DFT results

r²SCAN and r²SCAN+rVV10 run on BaAu₂GeSe₃S [P1, triclinic] finished: largest linear electro-optic coefficient = 8.34 pm/V, (n³r)_max = 153 pm/V, maximum electro-optic figure of merit n³r/ε (ε along the field) = 10.5 pm/V
DFT (r2SCAN) run on SrSnN2 [I-42d] finished: largest linear electro-optic coefficient = 3.32 pm/V, (n³r)_max = 48.1 pm/V, maximum electro-optic figure of merit n³r/ε (ε along the field) = 2.64 pm/V
DFT (r2SCAN) run on rubidium calcium carbonate fluoride [P6̄2m, hexagonal] finished: largest linear electro-optic coefficient = 2.12 pm/V, (n³r)_max = 8.14 pm/V, maximum electro-optic figure of merit n³r/ε (ε along the field) = 0.98 pm/V
DFT (r2SCAN) run on YHSe [P6̄m2, hexagonal] finished: largest linear electro-optic coefficient = 1.34 pm/V, (n³r)_max = 29.3 pm/V, maximum electro-optic figure of merit n³r/ε (ε along the field) = 2.22 pm/V
r²SCAN and r²SCAN+rVV10 run on ordered Mg₀.₅Cd₀.₅Te₀.₅Se₀.₅ [Cc, monoclinic] finished: largest linear electro-optic coefficient = 3.43 pm/V, (n³r)_max = 46.1 pm/V, maximum electro-optic figure of merit n³r/ε (ε along the field) = 5.43 pm/V
r²SCAN and r²SCAN+rVV10 run on Ag2BeSnSe4 [I-4] finished: largest linear electro-optic coefficient = 7.98 pm/V, (n³r)_max = 190 pm/V, maximum electro-optic figure of merit n³r/ε (ε along the field) = 17.4 pm/V
r²SCAN and r²SCAN+rVV10 run on La₃CuSiSe₇ [P6₃, hexagonal] finished: largest linear electro-optic coefficient = 0.73 pm/V, (n³r)_max = 14.8 pm/V, maximum electro-optic figure of merit n³r/ε (ε along the field) = 0.96 pm/V
DFT (r2SCAN) run on SrAsO₃ [P1, triclinic] finished: largest linear electro-optic coefficient = 3.14 pm/V, (n³r)_max = 16.3 pm/V, maximum electro-optic figure of merit n³r/ε (ε along the field) = 1.93 pm/V
DFT (r2SCAN) run on tantalum pentoxide [Cm, monoclinic] finished: largest linear electro-optic coefficient = 2.77 pm/V, (n³r)_max = 25.9 pm/V, maximum electro-optic figure of merit n³r/ε (ε along the field) = 1.15 pm/V
DFT (r2SCAN) run on BaSi₄O₉ [P6̄c2, hexagonal] finished: largest linear electro-optic coefficient = 1.10 pm/V, (n³r)_max = 5.12 pm/V, maximum electro-optic figure of merit n³r/ε (ε along the field) = 0.67 pm/V
r²SCAN and r²SCAN+rVV10 run on bromine nitrate [P2₁2₁2₁, orthorhombic] finished: largest linear electro-optic coefficient = 0.30 pm/V, (n³r)_max = 2.24 pm/V, maximum electro-optic figure of merit n³r/ε (ε along the field) = 0.86 pm/V
DFT (r2SCAN) run on YScIn₂O₆ [R3, rhombohedral] finished: largest linear electro-optic coefficient = 2.70 pm/V, (n³r)_max = 22.2 pm/V, maximum electro-optic figure of merit n³r/ε (ε along the field) = 1.39 pm/V